r²SCAN run on B2Al3P4As [R3m] (remark: doubtful) finished: ε_∞ (isotropic average) = 8.753, orientationally averaged refractive index in the long-wavelength limit = 2.959
LDA run on C8 Si7 Zr1 [P3m1] (remark: doubtful) finished: ε_∞ (isotropic average) = 9.315, orientationally averaged refractive index in the long-wavelength limit = 3.052
PBE+D3(BJ) run on ordered InSe0.5S0.5 [Pm], -2% uniaxial strain along [100] (remark: doubtful) finished: ε_∞ (isotropic average) = 7.745, orientationally averaged refractive index in the long-wavelength limit = 2.783
PBE run on Al2 As3 Ga1 [P3m1] (remark: doubtful) finished: ε_∞ (isotropic average) = 11.28